DFT results

Compound & Symmetry & Method & Total magnetic moment per atom [μ_B/atom] \\
\hline
Tl2MnCl5Br & I4mm & r2SCAN+rVV10 & 0.33 \\